β-Si3N4(0001) with 6.0 NH2 and 6.0 NH per nm², Cl atom (in Cl2Si; bonded to Si; accepting 2 H bonds from N; one of 2 alike) of the adsorbed product of the step N-H* + N-SiCl3* → (N)2SiCl2* + HCl (earlier: SiCl4 binds at N-H and loses Cl as HCl), coverage 0.67 per nm² by HSE06 ΔSCF on r2SCAN+rVV10 geometries (remark: its lab check passed, but had no case like this; the product may have lower forms) → Cl 2p3/2 XPS binding energy referred to the vacuum level of the surface before adsorption and calibrated to a single measured peak 203.55 eV
Cl-covered Si(100)-p(2×1) with all dimers doubly occupied (one Cl per dimer Si), surface Cl atom (bonded to Hf of the adsorbate; 3.2 Å above the adsorbate-free surface's top heavy atom) beside reacted HfI4 (split into ClHfI3 (with Cl from the slab, with no bond to the surface) and I (on Si)), coverage 0.85 per nm² by PBEsol ΔSCF on r2SCAN+rVV10 geometries (remark: its lab check passed, but had no case like this; other products may be lower) → Cl 2p3/2 XPS binding energy referred to the vacuum level of the surface before adsorption and calibrated to a single measured peak 204.75 eV
Mo(110), with half a layer of O in threefold hollows (2×1), Cl atom (bonded to Hf, and to 2 Mo of the surface) of intact adsorbed HfCl4, coverage 0.89 per nm² by RPBE ΔSCF on r2SCAN+rVV10 geometries (remark: its lab check passed, but had no case like this; at best metastable, as a reacted form is lower) → Cl 2p3/2 core-electron binding energy (CEBE) from EF on a scale anchored to one measured line 198.94 eV
bare (-111) surface of monoclinic HfO2, Cl atom (bonded to Zr, and to 2 Hf of the surface) of intact adsorbed ZrCl4, coverage 0.76 per nm² by HSE06 ΔSCF on r2SCAN+rVV10 geometries (remark: its lab check passed, but had no case like this; partly dissociated, with a bond stretched by over 18%) → Cl 2p3/2 XPS binding energy referred to the vacuum level of the surface before adsorption and calibrated to a single measured peak 203.77 eV